DFT results

an interstitial N2 molecule in amorphous In-Ga-Zn oxide (In:Ga:Zn = 3:2:1), charge 0, as an N2 molecule, with N bonded to no metal, and N bonded to no metal / r²SCAN (remark: a learned potential made the glass) / N-N bond length 1.099 Å / highest harmonic wavenumber of the defect's atoms, with the host held 2334 cm-1 / mean Bader charge of that N -0.06 e
interstitial N$_2$ in low-density a-InGaZnO$_4$ (5.24 g/cm³), charge 0, as an N2 molecule, with N bonded to no metal, and N bonded to no metal / r²SCAN (remark: a learned potential made the glass) / N-N bond length 1.093 Å / highest harmonic wavenumber of the defect's atoms, with the host held 2422 cm-1 / mean Bader charge of that N -0.01 e